## SiC (P63mc, no. 186), C primary knock-on atom (PKA), 4H, [0.01 0.04 -0.05 1] PKA from one of the symmetry-inequivalent sites, CN = 4 (Si), 192-atom box, 0 K, E_PKA = 67.5 eV, 69° off a NN direction, impact parameter b = 0.1 Å for Si at 3.1 Å downrange, single run
r2SCAN molecular dynamics results
final number of carbon vacancies (V_C): 0.00
final number of silicon vacancies (V_Si): 0.00
number of displaced atoms remaining (interstitial, off-site or antisite): 2
number of replacement atoms (excluding antisites): 0.00
final displacement of the primary knock-on atom: 0.0 angstrom